DFT results

## clean TiN(100) surface, surface Ti atom (bonded to 5 N, and to N of the adsorbate; 0.2 Å above the adsorbate-free surface's top heavy atom) beside the adsorbed product of the step Zr(NMe2)4 → Zr(NMe2)3* + NMe2*, adsorbed at an areal density of 0.86/nm²
RPBE ΔSCF on r2SCAN+rVV10 geometries results
remark: its lab check passed, but had no case like this; the program warned about the relaxation's electronic state; its calibration, in a metal, may not carry over; the product may have lower forms
BE(Ti 2p3/2) relative to the Fermi edge with single-line experimental calibration: 455.19 eV

## clean (101)-oriented anatase-type TiO2 surface, surface Ti atom (bonded to 5 O, and to C of the adsorbate; 0.4 Å below the adsorbate-free surface's top heavy atom; one of 2 alike) beside the adsorbed product of the step AlMe2* → AlMe* + Me* (earlier: AlMe3 monomer dissociates at its bond to Me), adsorbed at an areal density of 0.86/nm²
r2SCAN ΔSCF on r2SCAN+rVV10 geometries results
remark: its lab check passed, but had no case like this; its calibration, in a metal, may not carry over; the product may have lower forms; less sure for a transition metal in a compound
binding energy E_b of the titanium 2p3/2 level with respect to the vacuum level of the surface without adsorbates (calibrated to one measured line): 462.81 eV

## bare C54-phase TiSi2(001), surface Ti atom (bonded to H and 8 Si, and to C of the adsorbate; level with the adsorbate-free surface's top heavy atom) beside intact adsorbed Ta(NtBu)(NEt2)3, adsorbed at an areal density of 0.64/nm²
PBEsol ΔSCF on r2SCAN+rVV10 geometries results
remark: its lab check passed, but had no case like this; the thin slab distorts; the surface is metastable, as it has a lower form; partly dissociated, with a bond stretched by over 18%; its calibration, in a metal, may not carry over; at best metastable, as a reacted form is lower; a bond of the surface opens
BE(Ti 2p3/2) relative to the Fermi edge with single-line experimental calibration: 453.72 eV

## o-Hf0.5Zr0.5O2 layer with a TiN(111) electrode on each side, Ti atom (bonded to 5 N at 2.05 to 2.16 Å and 1 O at 2.18 Å; bonded to the added O; 2.4 Å into the electrode from the electrode's outer plane that the polarization points towards) at O on N's site (1.2 Å into the electrode from the electrode's outer plane that the polarization points towards) in a stack
PBEsol ΔSCF on r2SCAN geometries results
remark: atoms' shifts narrowly missed their lab check; one small model of the interface; the stack's own moments are left out
Ti 2p3/2 XPS peak position in binding energy (E_F = 0, calibrated to one measured peak): 455.68 eV
shift in the titanium 2p binding energy from its average in the interior of the electrode in the structure without the defect: 0.12 eV
initial-state component of the Ti 2p binding-energy shift, referenced to the average peak position inside the electrode in the defect-free structure: 0.14 eV
final-state contribution to the Ti 2p core-level shift relative to the mean line inside the electrode without the defect: -0.02 eV

## bare (0001)-oriented titanium surface, surface Ti atom (bonded to 9 Ti, and to 2 Cl of the adsorbate; 0.1 Å above the adsorbate-free surface's top heavy atom; one of 2 alike) beside the adsorbed product of the step MoCl5 → MoCl4* + Cl*, adsorbed at an areal density of 0.84/nm²
r2SCAN ΔSCF on r2SCAN+rVV10 geometries results
remark: its lab check passed, but had no case like this; the product may have lower forms
BE(Ti 2p3/2) relative to the Fermi edge with single-line experimental calibration: 453.83 eV
Ti 2p3/2 CLS relative to the substrate component: 0.10 eV
initial-state term of ΔE_B(Ti 2p3/2) relative to the substrate line: 0.29 eV
final-state term of ΔE_B(Ti 2p3/2) relative to the substrate peak: -0.19 eV